DFT results

- LaTcO5 (P4/nmm): DFT-r2SCAN shear elastic modulus 9 GPa, Young's modulus 24 GPa
- BiSeBr (Pnma): r2SCAN+D4 shear elastic modulus 7 GPa, Young's modulus 19 GPa
- ordered Hg0.5Zn0.5BeS2 (I-42m), temperature: 300: Boltzmann equation in r2SCAN orientation-averaged phonon thermal conductivity at 300 K from r²SCAN Boltzmann transport calculations 6.39 W/mK, mean fractional phonon linewidth ⟨Γ/ω⟩ at T = 300 K from r²SCAN 1.7 %, proportion of κ_L due to wave-like phonon tunnelling at 300 K (Boltzmann equation, r2SCAN) 2.73 %
- Sc4Rh3Ir (P4/mmm): DFT-r2SCAN calculated electronic band gap 0.00 eV
- BeGaAsTe (Pmn21): DD-RSH-CAM with spin-orbit coupling calculated smallest vertical gap relative to the band gap E_g, both from DD-RSH-CAM 0.00 eV
- W3O5NH (P31m): r2SCAN+U mean atomic volume 11.7 Å³ per atom
- NiPtS2 (P42/m): DFT-r2SCAN formation enthalpy -0.42 eV atom⁻¹
- BaLaAg2O4 (P4/mmm): DFT-r2SCAN width of the transparency window above the lowest plasmon 0.54 eV, photon-energy span of the hyperbolic band 1.49 eV, CIELAB chroma C*_ab 14, CIELAB lightness 38, redness (a*) -3, b* -14
- Pb4CuSe4I (P3m1): HSEsol calculated electronic band gap 0.89 eV
- cubic perovskite CaNiH3: DFT-r2SCAN formation enthalpy -0.52 eV atom⁻¹
- ordered Hg0.5Zn0.5S (I-42d): r2SCAN+rVV10 ρ 6.18 g/cm³, energy above the lowest-energy combination of other phases 25 meV atom⁻¹, atomization energy per atom 2.73 eV atom⁻¹
- Sn2SbTe2 (R3m), temperature: 300, bands: hse06, carriers: electrons, doping: 19: r2SCAN's bands fitted to HSE06's (with spin-orbit coupling) E_g used (HSE06+SOC) 0.15 eV
- Bi2Si2O7 (Fd-3m), (210) surface: DFT-r2SCAN (remark: perhaps lowered by a distortion) γ_surf 0.05 J m-2
- zinc-blende GaAs (F-43m), temperature: 300: DFT-r2SCAN c-axis lattice thermal conductivity at 300 K from the Boltzmann transport equation with r2SCAN 44.26 W/mK [measured: thermal conductivity = 0.46 W/(cm K) (300 K)]
- IrZn2 (I4/mmm): r2SCAN+rVV10 bulk modulus K 182 GPa
- columbite-type nickel(II) metavanadate (Pbcn): r2SCAN+U, with HSE06's ε∞ highest zone-centre vibrational frequency including the LO shift 918 1/cm, birefringence Δn at zero frequency 1.24